Calculated properties

PBEsol gives TiRuTe (F-43m) (+1.5% biaxial strain in the (111) plane) a hole effective mass m_h* harmonically averaged over directions of 0.567 mₑ, a strain energy of 5.912 meV/atom and a mean biaxial stress (tension positive) of 3.329 GPa.

PBEsol predicts that Al₂BaO₆Ti (R32, #155) has a hole effective mass m_h* harmonically averaged over directions of 0.948 mₑ.

PBE predicts that titanium orthosilicate (TiSiO₄) (Pnc2, #30) ((001)-plane biaxial strain: -1%) has a hole effective mass m_h* harmonically averaged over directions of 1.563 mₑ, a strain energy of 3.463 meV/atom and a mean biaxial stress (tension positive) of -5.548 GPa.

PBEsol gives MgHgAl4O8 (F-43m) (remark: doubtful) a hole effective mass m_h* harmonically averaged over directions of 0.882 mₑ.